Calculated properties

At the r2SCAN on HSE06 geometries level, an Al–H defect pair (Al_La–H_i) in hexagonal La2O3 (charge 0, spin 1/2, about C1 symmetry, nucleus: La with 7 O at 2.33 to 2.92 Å, 3.74 Å from the atom with the most spin) (remark: this charge is never the stable one; the cell is far too small for this state) shows a Voronoi spin population of the atom of 0.108 electrons.
According to r2SCAN on HSE06 geometries, a Fe-on-Hf substitution in zircon-type HfSiO4 (charge -2, spin 2, about D2d symmetry, nucleus: O with 1 Si at 1.63 Å and 2 Hf at 2.08 to 2.32 Å, 4.56 Å from the atom with the most spin, mean of 4 alike) has a ¹⁷O NQCC of -2.66 MHz and a Voronoi spin population of the atom of 0.002 electrons.
At the transition-state theory with Eckart tunneling on ωB97M-V//ωB97X-D3(BJ) level, the gas-phase conversion of SiH(CH3)3 to Si(CH3)3(SCH3) via protonolysis by CH3SH with release of H2 (remark: this method missed its lab check on rates) shows a common logarithm of the limiting high-pressure reaction probability per collision at 100 °C of -30.9, a common logarithm of the limiting high-pressure reaction probability per collision at 200 °C of -25.5, a common logarithm of the limiting high-pressure reaction probability per collision at 300 °C of -21.9 and a common logarithm of the limiting high-pressure reaction probability per collision at 400 °C of -19.3.
According to DFT (r2SCAN), an O atom (bonded to 3 Ga; 3.92 Å from the defect) at an O vacancy (charge +2; the missing O was bonded to 3 Ga; nearest metals Ga at 1.6 Å, Ga at 2.0 Å, Ga at 2.1 Å, In at 2.9 Å and Ga at 3.6 Å) in In-Ga-O in the amorphous phase (In:Ga at. ratio 1:5) (remark: such values missed their lab check; a learned potential made the glass) has a ¹⁷O NMR quadrupolar coupling parameter C_Q of 6.27 MHz and an EFG tensor asymmetry of 0.17.
At the RPBE on rescaled r2SCAN geometries level, the Co-Mn pair (Co on Cu's site and Mn on Cu's site) in Cu (Fm-3m) (108-site supercell, 2.56 Å apart, on lattice sites 2.53 Å apart, sharing 4 host neighbours, parallel moments) (remark: the same calculation in r2SCAN missed its lab check on indium's pairs in Cu and Ag) shows a pair binding energy (positive when binding is favorable) of 0.152 eV.
At the DD-r2SCAN level, a Ti-on-Si substitution in Si2N2O (Cmc2_1) (net spin moment: 0 μB for charge 0, 1 μB for charge -1) (remark: such values missed their lab check) shows an Eem for electron capture at q = 0 (vertical, if radiative) of 2.06 eV, a vertical photoionization energy for electron emission from charge state -1 of 4.15 eV, an Eem^vert (h⁺ capture, initial q = -1) of 3.90 eV and an optical ionization energy (vertical) for hole detrapping from charge 0 of 5.98 eV.
At the LAK on r2SCAN geometries level, anatase TiO2 (I41/amd) with Ta at 1.56% of the Ti positions and a dopant density of 4.6 × 10²⁰ /cm³ (periodic dopants in the neutral charge state, lattice vectors of the r2SCAN-relaxed undoped host, spin-orbit effects omitted) (remark: not checked against measurements) shows a Fermi energy EF above the conduction-band minimum (CBM) of 0.205 eV.
At the transition-state theory on r2SCAN+rVV10 level, the etch step (*Ge)(*Si)(*SiF)GeF + HF(g) → (*Ge)(*Si)GeF2 + *SiHF (HF breaking the Ge-Si dimer bond) on F-terminated Si0.5Ge0.5(100)-(2×1) with one F per dimer atom (reacting Ge (pre-reaction bonds Ge–F 1.75, Ge–Si 2.40/2.47, Ge–Ge 2.44 Å), 2.47 Å bond broken, 1.22 nm² slab cell) (remark: this method missed its lab check on barriers; one random arrangement of the alloy) shows a log₁₀[r(1 Torr, 25 °C)/s⁻¹] for reaction from the gas phase (r per free site) of -15.1, a log₁₀[r(1 Torr, 250 °C)/s⁻¹] for reaction from the gas phase (r per free site) of -7.3, a log₁₀[r(1 Torr, 600 °C)/s⁻¹] for reaction from the gas phase (r per free site) of -3.0, a log base 10 of the per-second reaction rate constant of the adsorbed species at 25 °C of -14.6, a log base 10 of the per-second reaction rate constant of the adsorbed species at 250 °C of -2.8 and a log base 10 of the per-second reaction rate constant of the adsorbed species at 600 °C of 3.5.
According to r2SCAN on r2SCAN+rVV10 geometries, a C atom (in CHO2; bonded to H and 2 O) of reacted HCOOH (split into CHO2 (on Hf) and H (on O)) on hydroxylated monoclinic HfO2(001) surface (7.6 bridging OH/nm²) (adsorbed at an areal density of 0.95/nm²) (remark: other products may be lower; less sure, as electrons probably drifted into a level that the hole pulls down) has a Bader charge of C with the core hole (hole charge included) of 0.53 e and an adsorbate Bader electron gain in the core-hole state (overstates charge transfer) of 0.23.
According to LAK on r2SCAN geometries, an O atom (bonded to 2 Ga and 1 Zn at 1.85 to 2.07 Å) in a-In–Ga–Zn–O with cation ratio In:Ga:Zn = 3:2:1 (non-defective cell, melt-quench realization 5) (remark: such values missed their lab check; a learned potential made the glass) has a ¹⁷O NMR quadrupolar coupling parameter C_Q of 5.29 MHz.
According to rev-vdW-DF2, the reaction 13 Al(CH3)3(g) + 5/2 [NiCl2]2(g) → Ni5Al3(s) + 10 Al(CH3)2Cl(g) + 19 CH3(g) (remark: this method missed its lab check, putting depositions too far uphill) has an electronic contribution to the reaction energy of 13.07 eV, a reaction free energy at 200 °C with each gas at 1 bar of 3.55 eV, a reaction free energy at 300 °C with each gas at 1 bar of 1.88 eV and a reaction free energy at 400 °C with each gas at 1 bar of 0.24 eV.
According to HSE06 on r2SCAN geometries, an O atom (bonded to 3 Ga; 2.80 Å from the defect) at an O vacancy holding one H (charge -1; as H on metal; the missing O was bonded to 3 Ga; nearest metals Ga at 1.4 Å, Ga at 1.5 Å, Ga at 2.6 Å, Ga at 2.8 Å and Ga at 3.4 Å) in Ga2O3 (amorphous) (remark: such values missed their lab check; a learned potential made the glass; the structure isn't a minimum in HSE06; metals trap two of the electrons) has a ¹⁷O NMR quadrupolar coupling parameter C_Q of 6.90 MHz.
At the PBEsol on HSE06 geometries level, a Ga–Ti defect pair (Ga_Mg–Ti_Mg) in B1 MgO (charge -1, spin 1, about C2v symmetry, nucleus: O with 5 Mg at 2.05 to 2.15 Å and 1 Ga at 2.18 Å, 4.56 Å from the atom with the most spin, mean of 2 alike) shows a ¹⁷O isotropic hyperfine coupling constant of 5.86 MHz, a ¹⁷O dipolar hyperfine coupling T (A∥ = a_iso + 2T) of 0.57 MHz, a ¹⁷O NQCC of -0.98 MHz and a Voronoi spin population of the atom of -0.009 electrons.
At the r2SCAN+rVV10//rev-vdW-DF2 level, HI(ads) → H(ads) + I(ads) on Al3Ta(110) (Al termination) with 6.5 I nm⁻² preadsorbed (A = 1.4 nm²) (remark: the same calculation in rev-vdW-DF2 missed its lab check on clean surfaces' barriers; the surface itself rearranges; the layer rearranges into a lower form than its reference; the layer rearranges into a higher form than its reference, and a lower one may exist; an adsorbed state may be short-lived; the layer has a lower arrangement that the search missed; the products may have a lower form, or attract) shows an activation barrier for the back reaction starting from separately adsorbed products of 1.15 eV.
According to binary-encounter-Bethe (BEB) theory on G0W0 levels//ωB97X-D3(BJ), gaseous SnMe3(OH) (name: hydroxotrimethyltin) (remark: not checked against measurements) has an electron energy at the peak of the ionisation cross section of 72 eV.
At the r2SCAN+rVV10 level, RuCp2 adsorbed on AlN(0001), with three F for every four top Al atoms (coverage 1.00 per nm², intact) (remark: the slab has an unscreened polarization field; a bond of the surface opens) shows a shortest bond from adsorbate C to surface Al of 2.40 Å, a largest-magnitude change in Ru-C bond length on adsorption (signed) of -0.040 Å, a largest adsorption-induced change in C-C bond length of 0.031 Å and a largest-magnitude change in C-H bond length on adsorption (signed) of 0.014 Å.
According to HSE06 ΔSCF, a Ge atom (bonded to 4 Si at 2.39 to 2.40 Å; 3.8 Å from the defect's centre; 6.2 Å into the Si0.75Ge0.25 from the other interface) at a Ge vacancy (charge 0; 7.6 Å into the Si0.75Ge0.25 from the interface) in a stack of pseudomorphic Si0.75Ge0.25/Si(001) (remark: atoms' shifts narrowly missed their lab check; one small model of the interface) has a Ge 2p core-level shift relative to the mean binding energy inside defect-free Si0.75Ge0.25 of -0.09 eV.
According to DFT (r2SCAN), an O atom (bonded to 2 In and 2 Ga; 3.10 Å from the defect) at an O vacancy (charge 0; the missing O was bonded to 1 In, 2 Ga and 1 Zn; nearest metals Ga at 1.5 Å, Zn at 1.8 Å, In at 2.3 Å, Ga at 2.8 Å and Zn at 3.1 Å) in amorphous In-Ga-Zn oxide (In:Ga:Zn = 1:4:1) (remark: such values missed their lab check; a learned potential made the glass) has a ¹⁷O NMR quadrupolar coupling parameter C_Q of -1.29 MHz and an EFG tensor asymmetry of 0.47.
According to RPBE on rescaled rev-vdW-DF2 geometries, subsurface interstitial N under the ferromagnetic Ni(111) surface (the most weakly bound atom of an adsorbed layer of 4.2 N atoms/nm² (2 per cell), with the others left on the surface, most stable site 2.15 to 4.3 Å deep) (remark: the same calculation in rev-vdW-DF2 missed its lab check on pure metals) has an energy relative to the N adatom of 0.91 eV.
At the LAK on r2SCAN geometries level, cubic ZnS (F-43m) doped with Al on 1.56% of the Zn sites (4.0×10²⁰ cm⁻³) (periodic dopants in the neutral charge state, lattice vectors of the r2SCAN-relaxed undoped host, spin-orbit effects omitted) (remark: the same calculation in HSE06 missed its lab check) shows a BM shift (undoped host, RBA, same electron density n) of 0.742 eV, an optical mass m_opt of the unperturbed host bands filled to the same electron concentration of 0.375 m_e and a rigid-band unscreened plasma energy of the pristine host at equal electron density of 1.21 eV.
At the DFT (LDA) level, a bilayer of PtSSe (Se-Pt-S from the bottom) on ZrS2 in AbC AbC stacking (sites lettered from the bottom, anions in capitals, strained to a common lattice) (remark: not checked against measurements) shows an Ev vs. top-surface vacuum level of -6.488 eV and a conduction band minimum relative to the top vacuum level of -6.187 eV.
According to DD-PBE0 on HSE06 geometries, a Cd-on-Ge substitution in rutile GeO2 (charge -1, spin 1/2, about D2h symmetry, nucleus: Ge with 6 O at 1.79 to 1.93 Å, 3.48 Å from the atom with the most spin, mean of 4 alike) (remark: the isotropic part lacks core polarization) has an isotropic component of the germanium-73 hyperfine tensor of 0.65 MHz and a b(⁷³Ge) (hyperfine tensor with A∥ = a + 2b) of -0.04 MHz.
According to DFT (r2SCAN), a Zn atom (bonded to 4 O; 2.79 Å from the defect) at interstitial H (charge -1; as H on metal; nearest metals In at 1.9 Å, In at 2.0 Å, Zn at 2.5 Å, Zn at 2.8 Å and In at 3.0 Å) in amorphous In-Zn oxide (In:Zn = 2:1) (remark: such values missed their lab check; a learned potential made the glass; usually not the lowest form at this charge) has a QCC C_Q for Zn-67 of -21.4 MHz and an EFG tensor asymmetry of 0.45.
At the hybrid DFT (HSE06) level, nitrogen interstitial near the heterointerface of an amorphous SiO2 film on amorphous InGaZnO4 (1.8 Å into the amorphous InGaZnO4 from interface 2, bonded to 1 Ga + 2 O at charge +3, bonded to 1 In + 1 O + 1 Si + 1 Zn at charge -1) (remark: one site in one model; the glass itself may hold the carrier; not converged with the cell's size; this method missed its lab check; includes rebonding) shows a mass-weighted displacement ΔQ between charge states +2 and +1 of 15.1 amu^½ Å.